Task: estimate the r2SCAN meta-GGA result for orthorhombic Ir3RuO8 (space group Immm) (under uniaxial strain of +1% in the [100] direction).
Answer: longest Ru–X distance (X = first-shell neighbor) 1.993 Å and mean lateral strain ε_lat -0.329 %

Q: What does r2SCAN meta-GGA give for orthorhombic RuAl2 (space group Fddd)?
A: The longest Ru–X distance (X = first-shell neighbor) is 2.720 Å.

Q: What does r2SCAN meta-GGA give for monoclinic HfZrTiRuN4 (space group P2/m) ((001) biaxial strain, ε = +4.5%)?
A: The longest Ru–X distance (X = first-shell neighbor) is 2.241 Å and the lattice strain Δd/d_0 of the (001) planes is -4.259 %.

Q: What does r2SCAN+D3(BJ) give for monoclinic RuO4 (space group C2/c) (under uniaxial strain of +1.5% in the [100] direction)?
A: The longest Ru–X distance (X = first-shell neighbor) is 1.689 Å and the mean lateral strain ε_lat is -0.320 %.

Q: What does r2SCAN meta-GGA give for Ru4NiCu3Al8 (space group Amm2) (+1% biaxial strain in the (010) plane)?
A: The longest Ru–X distance (X = first-shell neighbor) is 3.079 Å and the lattice strain Δd/d_0 of the (010) planes is -0.796 %.

Task: estimate the r2SCAN meta-GGA result for orthorhombic Ru3Ga2B2 (space group Cmmm) (under uniaxial strain of +3.6% in the [001] direction).
Answer: longest Ru–X distance (X = first-shell neighbor) 2.558 Å and mean lateral strain ε_lat -1.351 %

Q: What does r2SCAN meta-GGA give for orthorhombic MoRu5 (space group Cmmm) ((001) biaxial strain, ε = -1%)?
A: The longest Ru–X distance (X = first-shell neighbor) is 2.723 Å and the lattice strain Δd/d_0 of the (001) planes is 1.124 %.

Q: What does r2SCAN meta-GGA give for monoclinic CrRu2Ir6 (space group C2/m) ((001) biaxial strain, ε = -0.8%)?
A: The longest Ru–X distance (X = first-shell neighbor) is 2.733 Å and the lattice strain Δd/d_0 of the (001) planes is 0.471 %.

Q: What does DFT (PBEsol) give for monoclinic Mn2Ru5RhGa4 (space group Cm) ((010) biaxial strain, ε = +2%) (remark: not the ground state)?
A: The longest Ru–X distance (X = first-shell neighbor) is 3.065 Å and the lattice strain Δd/d_0 of the (010) planes is -1.805 %.

Q: What does r2SCAN meta-GGA give for orthorhombic HfRuGe (space group Pnma) ((100) biaxial strain, ε = +0.5%)?
A: The longest Ru–X distance (X = first-shell neighbor) is 2.538 Å and the lattice strain Δd/d_0 of the (100) planes is -0.428 %.

Task: estimate the r2SCAN meta-GGA result for orthorhombic WRu3 (space group Imm2).
Answer: longest Ru–X distance (X = first-shell neighbor) 2.762 Å

Task: estimate the r2SCAN meta-GGA result for orthorhombic SrRuO3 (space group Imma) ((010) biaxial strain, ε = +2%).
Answer: longest Ru–X distance (X = first-shell neighbor) 2.030 Å and lattice strain Δd/d_0 of the (010) planes -1.156 %

Q: What does r2SCAN meta-GGA give for orthorhombic Ir6NiRu (space group Cmmm) ((001) biaxial strain, ε = +1.2%)?
A: The longest Ru–X distance (X = first-shell neighbor) is 2.727 Å and the lattice strain Δd/d_0 of the (001) planes is -0.693 %.

Q: What does r2SCAN meta-GGA give for Ta2Ru (space group C2/m) (+2.4% uniaxial strain along [100])?
A: The longest Ru–X distance (X = first-shell neighbor) is 3.372 Å and the mean lateral strain ε_lat is -0.738 %.

Q: What does DFT (PBEsol) give for RuGe (space group C2/m) (-1% uniaxial strain along [001])?
A: The longest Ru–X distance (X = first-shell neighbor) is 2.959 Å.

Q: What does r2SCAN meta-GGA give for orthorhombic ZrRu3N4 (space group Cmmm) (at 12 gigapascals)?
A: The longest Ru–X distance (X = first-shell neighbor) is 2.163 Å and the volume change is -3.541 %.

Q: What does r2SCAN meta-GGA give for NiCu3Ru5 (space group Imm2) (+0.5% biaxial strain in the (001) plane)?
A: The longest Ru–X distance (X = first-shell neighbor) is 2.694 Å and the lattice strain Δd/d_0 of the (001) planes is -0.424 %.

Q: What does r2SCAN+D3(BJ) give for triclinic C13H16Ru (space group P-1) (at 2 gigapascals)?
A: The longest Ru–X distance (X = first-shell neighbor) is 2.242 Å and the volume change is -10.08 %.

Task: estimate the r2SCAN meta-GGA result for orthorhombic NiRu3Co2 (space group Amm2).
Answer: longest Ru–X distance (X = first-shell neighbor) 2.679 Å

Task: estimate the r2SCAN meta-GGA result for monoclinic Tl2RuCl2Br4 (space group C2/m) ((010) biaxial strain, ε = -2.25%).
Answer: longest Ru–X distance (X = first-shell neighbor) 2.509 Å and lattice strain Δd/d_0 of the (010) planes 2.733 %

Q: What does r2SCAN meta-GGA give for monoclinic Ru4Cu3Al3 (space group Cm) ((001) biaxial strain, ε = +0.8%)?
A: The longest Ru–X distance (X = first-shell neighbor) is 2.913 Å and the lattice strain Δd/d_0 of the (001) planes is -1.039 %.

Task: estimate the r2SCAN meta-GGA result for orthorhombic Ag3CuRu2 (space group Amm2) ((001) biaxial strain, ε = -0.75%).
Answer: longest Ru–X distance (X = first-shell neighbor) 2.973 Å and lattice strain Δd/d_0 of the (001) planes 0.731 %

Task: estimate the r2SCAN meta-GGA result for monoclinic MoRu2 (space group C2/m) (under uniaxial strain of +1% in the [100] direction).
Answer: longest Ru–X distance (X = first-shell neighbor) 2.819 Å and mean lateral strain ε_lat -0.267 %

Task: estimate the r2SCAN meta-GGA result for double perovskite LiLa2RuO6 (under uniaxial strain of +1% in the [100] direction).
Answer: longest Ru–X distance (X = first-shell neighbor) 1.961 Å and mean lateral strain ε_lat -0.344 %

Task: estimate the r2SCAN meta-GGA result for orthorhombic TiWRu3Co2Ni (space group I212121).
Answer: longest Ru–X distance (X = first-shell neighbor) 2.690 Å

Q: What does DFT (PBEsol) give for Ru3Co2Rh3 (space group Pmm2) (at 5 GPa)?
A: The longest Ru–X distance (X = first-shell neighbor) is 2.652 Å and the volume change is -1.617 %.